| crystal | symmetry | functional | mean energy for a set of vacant lattice sites [eV] |
|---|---|---|---|
| Y2ScHf2Ge4 | P2_1/c | r2SCAN | 2.21 |
| Nb2MnAl3 | P6_3/mmc | r2SCAN | 1.87 |
| ordered HfGa0.5Al0.5 | C2/m | r2SCAN | 2.71 |
| V5Ni2Ru | P4/mmm | r2SCAN | 1.99 |
| Ti2Mo2Ru | I4/mmm | r2SCAN | 3.40 |
| HfTa2C3 | Immm | r2SCAN | 2.06 |
| LaCu2Si | P6_3/mmc | r2SCAN | 1.07 |
| ThCoSi3 | I4mm | r2SCAN | 1.65 |